Computed values

a search for surface states (r2SCAN+rVV10) predicts that AgTe2Tm (P-42_1m, tetragonal) (remark: 4f levels left out) has a semilocal-DFT surface bandgap of 1.03 eV.
HSE06 predicts that Hf3La2O9 (C2/m, monoclinic) has a calculated lowest direct bandgap of 5.21 eV and a calculated electronic band gap Eg with SOC included of 5.16 eV.
r2SCAN gives CsVO3 (Pbcm) a density ρ of 3.97 g/cm^3, an energy relative to competing phases of -24 meV per atom and an E_coh of 5.32 eV per atom.
r2SCAN predicts that the (011) surface plane of CCr2Mo (Cmcm, orthorhombic) (no spin) has a surface energy of 3.10 J/m2.